We ran r2SCAN on Bi₃YPbSi₃O₁₃ (space group No. 173) and found that its shear modulus of elasticity is 49 GPa and its modulus of elasticity in tension is 122 GPa. When Al₂CuNaTe₄ (space group No. 11) is calculated with r2SCAN+rVV10, the shear modulus of elasticity is 12 GPa and the modulus of elasticity in tension is 31.1 GPa. When Zr₆N₅ (space group No. 123) is calculated with r2SCAN, the shear modulus of elasticity is 106 GPa and the modulus of elasticity in tension is 276 GPa. When Si15As11 (space group P2/m) is calculated with r2SCAN, the shear modulus of elasticity is 18 GPa and the modulus of elasticity in tension is 42 GPa. When In₃CsTe₄ (space group No. 15) is calculated with r2SCAN+rVV10, the shear modulus of elasticity is 7 GPa and the modulus of elasticity in tension is 19 GPa. We ran r2SCAN on Se₂S (space group No. 14) and found that its shear modulus of elasticity is 7.4 GPa and its modulus of elasticity in tension is 18.3 GPa. We ran r2SCAN on delta-tungsten mononitride (space group No. 187) and found that its shear modulus of elasticity is 175 GPa and its modulus of elasticity in tension is 459 GPa. In experiments on WN (phase not stated), the Young's modulus is 390 GPa (single crystal). We ran r2SCAN on ordered TiGe₀.₂₅Si₁.₇₅ (space group No. 2) and found that its shear modulus of elasticity is 111 GPa and its modulus of elasticity in tension is 259 GPa. When LaHTe (space group No. 187) is calculated with r2SCAN, the shear modulus of elasticity is 44 GPa and the modulus of elasticity in tension is 108 GPa. We ran r2SCAN on Si₁₀C₉ (space group No. 21) and found that its shear modulus of elasticity is 170 GPa and its modulus of elasticity in tension is 402 GPa. When Bi₈PbSb₄As₃ (space group No. 160) is calculated with r2SCAN+rVV10, the shear modulus of elasticity is 15 GPa and the modulus of elasticity in tension is 39 GPa. We ran r2SCAN+rVV10 on SnTiCl₆ (space group No. 146) and found that its shear modulus of elasticity is 13 GPa and its modulus of elasticity in tension is 32 GPa.